Simulation summary

At the r²SCAN level, Ga4Mg4Nd3(121) in No. 71 shows an adsorption energy of whole H2 in r2SCAN of -0.25 eV.